Within r2SCAN+rVV10, isolated Ir atom on substrate-free 1T-HfSe2 single layer with a cross-layer Se vacancy pair on nearest-neighbour top and bottom sites (in its adsorbed configuration) is found to have a Bader charge of Ir of -1.21 e and a shortest Ir-Hf distance of 2.52 Å.
Within r2SCAN + spin-orbit coupling + Boltzmann transport with a constant mean free path, β-MoB in Cmcm (r2SCAN structure, axes c < a < b) (remark: not checked against measurements) is found to have a transverse orbital magnetoresistance Δρ/ρ (averaged over three axes, with field times mean free path at 100 T nm) of 0.77 %, a transverse orbital magnetoresistance Δρ/ρ (averaged over three axes, with field times mean free path at 1000 T nm) of 25 %, a longitudinal orbital magnetoresistance Δρ/ρ (averaged over three axes, with field times mean free path at 100 T nm) of 0.42 % and a longitudinal orbital magnetoresistance Δρ/ρ (averaged over three axes, with field times mean free path at 1000 T nm) of 15 %.